Calculated properties

Q: What does r2SCAN give for tetragonal AlGeTaO₆ in No. 102?
A: The CBM effective mass is 0.75 mₑ.

Task: estimate the AM05 result for CuAgSbO3 in Pc.
Answer: CBM effective mass 1.74 mₑ